Calculations on the reaction CH3OH* → CH3O* + H* on Mo(110) precovered with 10.7 F per nm² (1.12 nm² cell) with optB88-vdW//rev-vdW-DF2 (remark: the same calculation in rev-vdW-DF2 missed its lab check on clean surfaces' barriers; the layer rearranges into a lower form than its reference; the layer has a lower arrangement that the search missed; the barrier may be too high, as the path starts above the reactants' lowest state; counts from the reactant's rearranged layer; the top may be too high, as its layer is in a higher form than the reactant's) yield an energy barrier for the surface reaction from the adsorbed initial state of 0.81 eV.

Calculations on gaseous GaH2(AsH3) (name: (arsine)dihydridogallium) with ωB97M-V//ωB97X-D3(BJ) yield an energy change of the cation on relaxation from the neutral geometry of -0.91 eV and a ΔE_relax (anion, neutral geometry → anion geometry) of -0.50 eV.

With HSE06, we obtain for N on O's site in a stack of amorphous SiO2 between TiN(001) electrodes with 1.7 more O per nm² (9.7 Å from the electrode's outer plane at interface 1, in the amorphous SiO2, at a site bonded to 2 Si, 8.6×10¹³ per cm²) (remark: one site in one model) a charge state adopted at the electrode's Fermi energy of -1 e, a change in the electrode's Bader electron count caused by the defect of -0.50, a N–Si bond length, the shortest bond of the N atom of 1.62 angstrom and a Bader charge of the N atom of -2.31 e.

With PBEsol, we obtain for interstitial N at the (211) twin boundary in θ-CuAl2 (areal solute density 1/0.74 nm⁻²) (remark: not checked against measurements) a most negative segregation energy from an interstitial site in bulk CuAl2 (negative if segregation is favoured) of -0.24 eV.

With harmonic transition-state theory on optB88-vdW//rev-vdW-DF2, we obtain for the surface reaction AlH2Cl* → AlHCl* + H* on the Al-terminated γ-TiAl(110) surface (remark: the same calculation in rev-vdW-DF2 missed its lab check on barriers; a bond is so stretched that an adsorbate may be little more than its pieces) a base-10 logarithm of the forward reaction rate constant in s⁻¹ at 200 °C of 11.3, a base-10 logarithm of the forward reaction rate constant in s⁻¹ at 300 °C of 11.5 and a base-10 logarithm of the forward reaction rate constant in s⁻¹ at 400 °C of 11.7.

With LAK + Boltzmann transport with a constant mean free path, we obtain for Pd5AlI2 (space group I4/mmm, No. 139) (relaxed using the r2SCAN functional) (remark: not checked against measurements; without dispersion, so weakly bound layers or chains may lie too far apart) a transverse orbital magnetoresistance Δρ/ρ at Bλ = 100 T nm (averaged over three axes) of 0.87 %, a transverse orbital magnetoresistance Δρ/ρ at Bλ = 1000 T nm (averaged over three axes) of 35 %, a relative resistivity change from orbital motion in a longitudinal magnetic field, averaged over three axes at Bℓ = 100 T nm of 0.17 % and a relative resistivity change from orbital motion in a longitudinal magnetic field, averaged over three axes at Bℓ = 1000 T nm of 6.7 %.

Calculations on the gas-phase dissociative ionization e⁻ + BMe(OtBu) → B(OtBu)⁺ (as loosely held pieces) + CH3 + 2 e⁻ with CCSD(T)//ωB97X-D3(BJ) (remark: not checked against measurements) yield a 0 K thermochemical threshold energy of 10.53 eV.

With LAK on r2SCAN geometries, we obtain for an O atom (bonded to 1 In and 2 Ga; 3.14 Å from the defect) at an O vacancy holding one H (charge -1; as H on metal; the missing O was bonded to 2 In and 2 Zn; nearest metals In at 2.0 Å, Zn at 2.0 Å, In at 2.5 Å, Zn at 2.8 Å and Ga at 3.6 Å) in amorphous form of InGaZnO4 (remark: such values missed their lab check; a learned potential made the glass; it may ionize in a larger cell; metals trap two of the electrons, and in HSE06 such forms are almost never as stable as charge +1) a C_Q(¹⁷O) of 4.27 MHz.

With PBEsol, we obtain for the Σ65 (740)[001] symmetric tilt grain boundary in fcc Ir (remark: not checked against measurements) a W_sep (work of separation) of 5.00 J m⁻².

Calculations on intact adsorbed AlMe2(OiPr) on pristine Rh(111) (surface concentration Γ = 1.01 nm⁻²) with r2SCAN on r2SCAN+rVV10 geometries (remark: partly dissociated, with a bond stretched by over 18%; at best metastable, as a reacted form is lower) yield a work function Φ of the adsorbate/substrate system of 4.30 eV.

Calculations on Sb_Ni in δ-Ni2Si(100) (Ni-terminated, 4.4 Å below the surface) (lattice constants ordered b < a < c) with BEEF-vdW on rescaled rev-vdW-DF2 geometries (remark: the same calculation in rev-vdW-DF2 missed its lab check on pure metals; the clean slab may be magnetic; run without spin, though it may be magnetic) yield a formation energy of substitutional Sb on the Ni site relative to SbH3(g) − 3/2 H2(g) and ferromagnetic Ni(s) of 2.34 eV.

With r2SCAN+rVV10, we obtain for a surface Si atom (bonded to 4 Ni and Si; level with the surface's top heavy atom; one of 4 alike) of NiSi(010) (clean surface, Pnma indexing, b = shortest axis) (remark: the thin slab distorts; the surface is metastable, as it has a lower form) a minimum Si–Ni bond length of 2.22 angstrom, a Si-Ni bond length (max) of 2.36 angstrom and a Si-Si bond distance of 2.46 angstrom.

With PBEsol on rescaled r2SCAN geometries, we obtain for an isolated [100] nanowire with a diameter of 1.47 nm, made of IrAl (space group Pm-3m, No. 221) (Al19Ir19 per period, 38 atoms in total) a DOS at E_F of 0.363 states/(eV atom).

Calculations on the monoclinic polymorph of HfO2 (space group P21/c) (lattice-matched to the polar phase's (111) plane under -1% biaxial strain, in its own preferred orientation by energy) with PBEsol (remark: not checked against measurements; the monoclinic phase is strongly distorted) yield an energy difference from the polar Pca2_1 film, E − E_film(Pca2_1) of 20.7 meV per formula unit.

Calculations on thermal ALD of RhSi on Si-terminated MnP-type RhSi(011) (axes b < a < c) from Rh(acac)(CO)2, then SiH4, then H2 (doses: 10 Pa for 2 s then 100 Pa for 10 s then 100 Pa for 10 s, with 5 s purges, acac: acetylacetonate) with a mean-field microkinetic model on RPBE//rev-vdW-DF2 (worse than guessing on published processes) (remark: this model missed its lab check; growth from the precursor alone may be false; the precursor already loosens a ligand as it lands; the model has no sink for the precursor's carbon, so any that stays limits growth; no growth of RhSi, with solid SiO2 favoured; that may be false, as this functional puts deposition too far uphill; not yet steady) yield a net Rh GPC at 100 °C of 0.0059 atoms/nm² and a net Si GPC at 100 °C of 0.0079 atoms/nm².

Calculations on gaseous MoOCl(OEt) (name: chloro(ethoxo)oxomolybdenum) with binary-encounter-Bethe (BEB) theory on Hartree-Fock orbitals with an ωB97M-V threshold (remark: not checked against measurements; Hartree-Fock's electronic state may differ from DFT's) yield a total electron impact ionisation cross-section at 10 eV of 0.0945 Å², a total electron impact ionisation cross-section at 12 eV of 0.265 Å², a total electron impact ionisation cross-section at 15 eV of 1.32 Å², a total electron impact ionisation cross-section at 20 eV of 4.38 Å², a total electron impact ionisation cross-section at 30 eV of 9.10 Å² and a total electron impact ionisation cross-section at 50 eV of 13.3 Å².